First-principles data

At the r2SCAN meta-GGA level, orthorhombic Ca2Ga2O5 in No. 46 shows a computed Eg (direct) of 3.00 eV.